Relaxed structures from a DFT study of SiCl2F adsorbed on Ru/Si-terminated CsCl-type RuSi(110) precovered with 12.3 F per nm²

They can include metastable forms and reference structures, such as a clean host or a free molecule. Learned potentials proposed many of the starting structures, and made any amorphous part.

A slab (Cl2F13Ru32Si33), relaxed in rev-vdW-DF2 with the first 32 atoms held:
80
Lattice="10.1525 0 0 -3.3842 9.5719 0 0 0 22.5" pbc="T T F"
Ru 0.846 1.196 6
Si 3.384 1.196 6
Ru 5.922 1.196 6
Si 8.46 1.196 6
Si 0 3.59 6
Ru 2.538 3.59 6
Si 5.076 3.59 6
Ru 7.614 3.59 6
Ru -0.846 5.982 6
Si 1.692 5.982 6
Ru 4.23 5.982 6
Si 6.768 5.982 6
Si -1.692 8.375 6
Ru 0.846 8.375 6
Si 3.384 8.375 6
Ru 5.922 8.375 6
Si 0 0 8.072
Ru 2.538 0 8.072
Si 5.076 0 8.072
Ru 7.614 0 8.072
Ru -0.846 2.393 8.072
Si 1.692 2.393 8.072
Ru 4.23 2.393 8.072
Si 6.768 2.393 8.072
Si -1.692 4.786 8.072
Ru 0.846 4.786 8.072
Si 3.384 4.786 8.072
Ru 5.922 4.786 8.072
Ru -2.538 7.179 8.072
Si 0 7.179 8.072
Ru 2.538 7.179 8.072
Si 5.076 7.179 8.072
Ru 0.874 1.206 10.05
Ru 2.556 3.607 9.986
Ru -0.856 6.025 10.048
Ru 0.838 8.389 10.024
Ru 5.937 8.355 10.015
Ru 5.977 1.252 10.082
Si 0.015 3.584 10.101
Ru 7.647 3.652 10.056
Ru 4.261 6.001 10.057
Si 8.535 1.167 10.216
Si 5.013 3.564 10.182
Si 1.717 5.978 10.166
Si 6.755 5.963 10.169
Si -1.756 8.359 10.187
Si 3.317 8.413 10.156
Si 3.403 1.135 10.265
Ru 0.861 4.736 11.981
Ru 2.529 7.231 12.02
Ru 4.335 9.477 11.992
Ru 9.275 2.414 12.096
Ru 4.052 2.464 12.108
Ru 7.611 7.074 12.147
Ru 5.874 4.714 12.187
Si 8.349 4.805 12.226
Ru -0.859 9.486 12.159
Si 5.108 7.084 12.319
Si 6.604 2.333 12.376
Si 1.576 2.36 12.492
Si 0.038 7.199 12.501
Si 3.353 4.788 12.564
F -1.189 4.281 13.714
F 4.327 7.155 13.805
F 0.848 0.039 13.925
F 6.761 1.815 13.924
Si 3.955 0.171 14.023
Si 9.656 1.006 13.984
F 2.044 9.034 13.953
F 1.672 2.499 14.139
F 2.861 4.92 14.113
F 0.23 6.757 14.078
F 5.152 9.412 14.226
F 4.301 1.749 14.354
Si 6.159 4.997 14.627
Cl 7.376 6.872 14.636
F -0.49 1.705 15.407
F -0.046 9.266 15.409
F 4.943 5.435 15.562
Cl 7.199 3.834 15.958

A slab (Cl2F13Ru32Si33), relaxed in rev-vdW-DF2 with the first 32 atoms held:
80
Lattice="10.1525 0 0 -3.3842 9.5719 0 0 0 22.5" pbc="T T F"
Ru 0.846 1.196 6
Si 3.384 1.196 6
Ru 5.922 1.196 6
Si 8.46 1.196 6
Si 0 3.59 6
Ru 2.538 3.59 6
Si 5.076 3.59 6
Ru 7.614 3.59 6
Ru -0.846 5.982 6
Si 1.692 5.982 6
Ru 4.23 5.982 6
Si 6.768 5.982 6
Si -1.692 8.375 6
Ru 0.846 8.375 6
Si 3.384 8.375 6
Ru 5.922 8.375 6
Si 0 0 8.072
Ru 2.538 0 8.072
Si 5.076 0 8.072
Ru 7.614 0 8.072
Ru -0.846 2.393 8.072
Si 1.692 2.393 8.072
Ru 4.23 2.393 8.072
Si 6.768 2.393 8.072
Si -1.692 4.786 8.072
Ru 0.846 4.786 8.072
Si 3.384 4.786 8.072
Ru 5.922 4.786 8.072
Ru -2.538 7.179 8.072
Si 0 7.179 8.072
Ru 2.538 7.179 8.072
Si 5.076 7.179 8.072
Ru 0.835 1.206 9.99
Ru 5.911 1.229 10.013
Ru 2.553 3.632 9.965
Ru -0.823 5.938 10.039
Ru 0.858 8.364 10.012
Si 8.452 1.193 10.135
Si 0.084 3.575 10.143
Ru 7.546 3.65 10.103
Ru 4.3 5.993 10.06
Ru 5.944 8.426 10.139
Si 3.367 1.246 10.194
Si 5.051 3.654 10.184
Si -1.646 8.369 10.189
Si 3.354 8.381 10.246
Si 1.71 6.024 10.317
Si 6.728 6.046 10.374
Ru 9.293 2.372 12.047
Si -1.502 4.778 12.05
Ru 2.425 0.133 12.05
Ru 7.405 0.072 12.119
Si 6.693 2.329 12.055
Ru 4.127 2.565 12.068
Ru 1.027 4.577 12.14
Ru -2.296 7.172 12.124
Si 0.015 0.001 12.181
Ru 2.699 7.028 12.256
Ru 6.189 4.68 12.497
Si 1.617 2.29 12.715
Si 3.618 4.798 12.799
F 0.804 9.021 13.493
Si 5.651 0.231 13.711
F 6.064 9.432 13.678
F -0.519 6.982 13.811
F 4.505 7.392 13.786
Si 1.036 6.458 13.935
F 4.836 1.644 14.058
Si 5.75 6.356 14.137
F 1.671 2.152 14.338
F 7.054 7.346 14.282
F 3.427 4.747 14.435
F 0.709 4.897 14.395
Cl 8.74 2.459 14.503
Si 7.149 3.947 14.618
F 2.774 9.409 15.166
F 8.067 5.09 15.294
F 1.515 7.062 15.328
F 5.439 6.102 15.678
Cl 6.082 3.174 16.18

A slab (Cl2F13Ru32Si33), relaxed in rev-vdW-DF2 with the first 32 atoms held:
80
Lattice="10.1525 0 0 -3.3842 9.5719 0 0 0 22.5" pbc="T T F"
Ru 0.846 1.196 6
Si 3.384 1.196 6
Ru 5.922 1.196 6
Si 8.46 1.196 6
Si 0 3.59 6
Ru 2.538 3.59 6
Si 5.076 3.59 6
Ru 7.614 3.59 6
Ru -0.846 5.982 6
Si 1.692 5.982 6
Ru 4.23 5.982 6
Si 6.768 5.982 6
Si -1.692 8.375 6
Ru 0.846 8.375 6
Si 3.384 8.375 6
Ru 5.922 8.375 6
Si 0 0 8.072
Ru 2.538 0 8.072
Si 5.076 0 8.072
Ru 7.614 0 8.072
Ru -0.846 2.393 8.072
Si 1.692 2.393 8.072
Ru 4.23 2.393 8.072
Si 6.768 2.393 8.072
Si -1.692 4.786 8.072
Ru 0.846 4.786 8.072
Si 3.384 4.786 8.072
Ru 5.922 4.786 8.072
Ru -2.538 7.179 8.072
Si 0 7.179 8.072
Ru 2.538 7.179 8.072
Si 5.076 7.179 8.072
Ru 5.963 1.224 10.042
Ru -0.85 5.959 9.99
Ru 4.233 6.017 10.017
Ru 0.858 8.372 9.992
Ru 5.911 8.406 10.021
Ru 0.803 1.244 10.107
Ru 2.535 3.524 10.063
Ru 7.647 3.55 10.108
Si 3.366 8.417 10.148
Si 3.423 1.113 10.225
Si 8.463 1.205 10.17
Si 5.002 3.59 10.172
Si 6.793 5.942 10.175
Si -1.627 8.322 10.201
Si -0.06 3.619 10.284
Si 1.732 5.964 10.251
Ru 5.843 4.767 11.99
Ru 7.461 7.229 12.03
Si -3.371 9.539 11.993
Ru 7.643 0.008 12.131
Ru 4.317 2.291 12.052
Ru 0.854 4.81 12.092
Ru 2.491 7.261 12.145
Si 6.916 2.351 12.231
Ru -0.827 9.469 12.157
Si 1.723 2.574 12.255
Si 4.964 7.171 12.317
Ru -0.745 2.338 12.427
Si 5.163 0.004 12.757
F -0.795 6.226 12.948
Si 0.317 7.543 13.116
F 6.097 2.527 13.71
F 2.626 2.65 13.681
F 7.379 4.837 13.772
F 4.225 4.858 13.838
F 5.676 7.086 13.85
Si 2.99 5.964 14.046
Si 8.566 3.768 14.247
F 5.106 0.236 14.372
F 1.774 4.925 14.371
Si -0.269 1.268 14.461
Cl -1.879 9.533 14.54
F 0.253 7.516 14.726
Cl 8.207 0.034 14.846
F -0.601 4.736 15.036
F 7.821 3.035 15.462
F 3.319 6.605 15.465
F 0.071 1.963 15.86

A slab (Cl2F13Ru32Si33), relaxed in rev-vdW-DF2 with the first 32 atoms held:
80
Lattice="10.1525 0 0 -3.3842 9.5719 0 0 0 22.5" pbc="T T F"
Ru 0.846 1.196 6
Si 3.384 1.196 6
Ru 5.922 1.196 6
Si 8.46 1.196 6
Si 0 3.59 6
Ru 2.538 3.59 6
Si 5.076 3.59 6
Ru 7.614 3.59 6
Ru -0.846 5.982 6
Si 1.692 5.982 6
Ru 4.23 5.982 6
Si 6.768 5.982 6
Si -1.692 8.375 6
Ru 0.846 8.375 6
Si 3.384 8.375 6
Ru 5.922 8.375 6
Si 0 0 8.072
Ru 2.538 0 8.072
Si 5.076 0 8.072
Ru 7.614 0 8.072
Ru -0.846 2.393 8.072
Si 1.692 2.393 8.072
Ru 4.23 2.393 8.072
Si 6.768 2.393 8.072
Si -1.692 4.786 8.072
Ru 0.846 4.786 8.072
Si 3.384 4.786 8.072
Ru 5.922 4.786 8.072
Ru -2.538 7.179 8.072
Si 0 7.179 8.072
Ru 2.538 7.179 8.072
Si 5.076 7.179 8.072
Ru -0.867 5.963 10.022
Ru 4.233 5.987 9.994
Ru 0.891 8.366 9.995
Ru 5.936 8.422 9.978
Ru 5.97 1.196 10.052
Ru 2.53 3.499 10.084
Ru 7.625 3.543 10.106
Si 3.4 1.076 10.246
Si 8.452 1.194 10.181
Ru 0.807 1.268 10.168
Si 4.997 3.574 10.175
Si 1.745 5.963 10.162
Si 6.772 5.956 10.185
Si -1.648 8.31 10.179
Si 3.396 8.391 10.17
Si -0.091 3.654 10.279
Ru 5.802 4.777 11.992
Ru 7.403 7.26 12.027
Si -3.367 9.538 12.011
Ru 4.332 2.237 12.051
Ru 0.741 5.093 12.076
Ru 2.574 7.113 12.112
Ru 4.303 9.508 12.146
Si 6.825 2.277 12.213
Si 1.495 2.806 12.168
Ru -0.769 9.319 12.152
Ru -0.826 2.339 12.422
Si 4.957 7.104 12.571
Si 1.668 9.315 12.652
Si -0.251 7.093 13.165
F 2.571 2.599 13.435
F 6.002 2.327 13.708
F 7.168 4.671 13.813
F 4.143 4.677 13.934
F -1.755 6.806 13.918
Si 2.943 5.808 14.093
F 5.423 6.944 14.149
Si 8.444 3.708 14.249
F 1.671 4.803 14.313
F 1.797 9.556 14.257
Cl 1.623 0.113 14.536
Si -0.224 1.307 14.458
F 0.504 7.292 14.595
Cl 8.31 0.03 14.91
F -0.739 4.718 15.003
F 7.765 2.94 15.48
F 3.15 6.435 15.535
F 0.113 2.063 15.826

A slab (F12Ru32Si32), relaxed in rev-vdW-DF2 with the first 32 atoms held:
76
Lattice="10.1525 0 0 -3.3842 9.5719 0 0 0 22.5" pbc="T T F"
Ru 0.846 1.196 6
Si 3.384 1.196 6
Ru 5.922 1.196 6
Si 8.46 1.196 6
Si 0 3.59 6
Ru 2.538 3.59 6
Si 5.076 3.59 6
Ru 7.614 3.59 6
Ru -0.846 5.982 6
Si 1.692 5.982 6
Ru 4.23 5.982 6
Si 6.768 5.982 6
Si -1.692 8.375 6
Ru 0.846 8.375 6
Si 3.384 8.375 6
Ru 5.922 8.375 6
Si 0 0 8.072
Ru 2.538 0 8.072
Si 5.076 0 8.072
Ru 7.614 0 8.072
Ru -0.846 2.393 8.072
Si 1.692 2.393 8.072
Ru 4.23 2.393 8.072
Si 6.768 2.393 8.072
Si -1.692 4.786 8.072
Ru 0.846 4.786 8.072
Si 3.384 4.786 8.072
Ru 5.922 4.786 8.072
Ru -2.538 7.179 8.072
Si 0 7.179 8.072
Ru 2.538 7.179 8.072
Si 5.076 7.179 8.072
Ru 0.836 1.184 9.993
Ru 5.911 1.24 10.03
Ru 2.536 3.612 9.964
Ru 7.609 3.615 10.03
Ru -0.815 5.946 10.049
Ru 4.258 5.991 10.024
Ru 0.861 8.385 10.03
Si 8.448 1.21 10.124
Si 0.065 3.576 10.142
Ru 5.918 8.417 10.137
Si 3.362 1.239 10.221
Si 5.04 3.63 10.155
Si -1.64 8.373 10.209
Si 1.727 6.047 10.33
Si 6.76 6.068 10.258
Si 3.361 8.406 10.276
Ru 9.287 2.382 12.031
Ru 2.366 0.162 12.091
Si 6.71 2.43 12.08
Ru 4.111 2.562 12.075
Ru 1.029 4.589 12.136
Si -1.549 4.742 12.088
Ru -2.314 7.138 12.117
Ru 7.43 0.127 12.153
Ru 6.069 4.776 12.156
Si 6.732 9.501 12.225
Ru 2.775 7.054 12.27
Si 1.625 2.328 12.738
Si 3.641 4.824 12.783
F 0.854 9.23 13.623
F -0.477 7.133 13.711
F 5.955 9.367 13.71
Si 5.73 0.36 13.812
Si 1.048 6.535 13.865
F 5.059 1.841 14.179
Si 5.873 6.024 14.191
F 4.623 7.08 14.28
F 1.46 2.221 14.355
F 3.435 4.642 14.407
F 0.635 5.011 14.379
F 7.13 7.087 14.352
F 1.561 7.145 15.245
F 2.886 9.501 15.243
F 5.93 5.274 15.592
